Calculated properties

MGGAC gives C1 Cr1 Fe2 Sn1 (P4/mmm) (biaxially strained by -2% in the (001) plane) a density of states within about 0.2 eV of the Fermi level of 0.632 states/eV per atom, a spin polarisation near the Fermi level of -37.91 % and a largest spin moment on one atom of 2.197 μB.
EV93 gives Au1 Cu4 Ni1 Sn2 (Amm2) a density of states within about 0.2 eV of the Fermi level of 0.401 states/eV per atom.
HSE06 hybrid DFT gives Nb3 Ru1 (Pm$\bar{3}$n) (uniaxially strained by -0.5% along [111]) a density of states within about 0.2 eV of the Fermi level of 0.555 states/eV per atom, an energy relative to the unstrained cell of 0.163 meV/atom and a uniaxial stress, positive in tension of -0.598 GPa.
DFT (PBEsol) gives Ni3 Ti5 (P4/mmm) (biaxially strained by -2.4% in the (001) plane) a density of states within about 0.2 eV of the Fermi level of 1.070 states/eV per atom, an energy relative to the unstrained cell of 6.608 meV/atom and a mean in-plane stress, positive in tension of -2.652 GPa.
r2SCAN+D3(BJ) predicts that Ni1 Se2 (P6$_3$mc) has a density of states within about 0.2 eV of the Fermi level of 0.412 states/eV per atom, a shear modulus (Hill average) of 22.43 GPa, a Young's modulus (Hill average) of 59.78 GPa, an elastic constant C11 of 160.2 GPa, an elastic constant C12 of 63.48 GPa and an elastic constant C13 of 28.48 GPa.
r2SCAN+SOC gives Ca5 In1 (C2/m) (remark: doubtful) a density of states within about 0.2 eV of the Fermi level of 0.834 states/eV per atom.
DFT (PBEsol) gives TaCr3Al2C2 (P3m1) a density of states within about 0.2 eV of the Fermi level of 0.736 states/eV per atom, a shear modulus (Hill average) of 137.1 GPa, a Young's modulus (Hill average) of 334.1 GPa, an elastic constant C11 of 373.9 GPa, an elastic constant C12 of 93.84 GPa and an elastic constant C13 of 122.8 GPa.
rev-vdW-DF2 predicts that Au2CuPbSe4 (I-42m) has a density of states within about 0.2 eV of the Fermi level of 0.594 states/eV per atom.